Calculated properties

## Sc3AsTe3 (space group P21/m), (100) surface
r²SCAN+rVV10 results
work function φ: 5.2 eV

## Na2BeSe2 (space group Ibam)
DFT-HSE06 results
calculated Eg (direct): 3.89 eV